PBEsol predicts that neutral antisite Al on the Zr sublattice (next to 12 Al, 1 Sr and 3 Zr) in monoclinic ordered Sr₀.₅Ca₀.₅ZrAl₄ (Cm, #8) (36 atoms/cell) has a mean outward displacement of first-shell atoms from the defect site of 0.014 Å and a greatest distance moved by any host atom of 0.180 Å.